Calculated properties

HSE06 run on α-Al2O3 (space group R-3c), Sn on Al's site, charge 0, spin 1/2, about C3 symmetry, nucleus: Al with 6 O at 1.82 to 1.99 Å, 3.19 Å from the atom with the most spin, mean of 3 alike (remark: this charge is never the stable one; the isotropic part lacks core polarization) finished: principal ²⁷Al hyperfine coupling of smallest magnitude = -1.92 MHz, ²⁷Al principal hyperfine constant A_ii (middle in magnitude) = -2.86 MHz, largest-magnitude principal component of A(²⁷Al) = -3.62 MHz